Computed values

[PBE] ZrCo2H4 (space group I41/a): density of states within about 0.4 eV of the Fermi level = 0.546 states/eV per atom, spin polarisation near the Fermi level = -35.55 %, largest spin moment on one atom = 1.135 μB
[PBEsol] monoclinic Pt₂GeSi (space group Pm), at a pressure of 2 GPa: density of states within about 0.4 eV of the Fermi level = 0.255 states/eV per atom
[rSCAN] trigonal zirconium titanium vanadium nitride (ZrTiVN₃) (space group P3m1): density of states within about 0.4 eV of the Fermi level = 0.538 states/eV per atom
[PBEsol] trigonal Ti₃Mo₃C₂N₄ (space group P-3m1), sheared by +2.4% between the [11-20] and [1-100] axes: density of states within about 0.4 eV of the Fermi level = 0.457 states/eV per atom, energy relative to the unstrained cell = 2.984 meV/atom, shear stress = 3.946 GPa
[r2SCAN+rVV10] orthorhombic hafnium titanium silicide (HfTi₃Si₈) (space group Amm2), sheared by +2.25% between the [100] and [010] axes: density of states within about 0.4 eV of the Fermi level = 0.260 states/eV per atom
[r2SCAN] orthorhombic zirconium titanium nitride (ZrTi₃N₄) (space group Cmmm), +2% [100] uniaxial strain: density of states within about 0.4 eV of the Fermi level = 0.399 states/eV per atom, energy relative to the unstrained cell = 5.088 meV/atom, uniaxial stress, positive in tension = 8.122 GPa
[PBEsol] WMoN2 (space group P-3m1): density of states within about 0.4 eV of the Fermi level = 0.460 states/eV per atom, energy relative to the P-6m2 order with 12% unlike pairs = -2.599 meV/atom
[PBE] trigonal intermetallic AuCu₉Ga₂ (space group P3m1) (remark: doubtful): density of states within about 0.4 eV of the Fermi level = 0.322 states/eV per atom
[r2SCAN+rVV10] monoclinic W₃ReS₂Se₆ (space group Pm): density of states within about 0.4 eV of the Fermi level = 0.198 states/eV per atom
[vdW-DF] trigonal intermetallic Au₅PdSn₆ (space group P-3m1): density of states within about 0.4 eV of the Fermi level = 0.405 states/eV per atom
[PBE] monoclinic tantalum niobium carbide (TaNb₂C₃) (space group C2/m), C2/m ordering: density of states within about 0.4 eV of the Fermi level = 0.355 states/eV per atom, energy relative to the Immm order = 0.488 meV/atom
[r2SCAN] Hg2Sb2Te5 (space group P3m1), P3m1 order with 43% unlike pairs: density of states within about 0.4 eV of the Fermi level = 0.408 states/eV per atom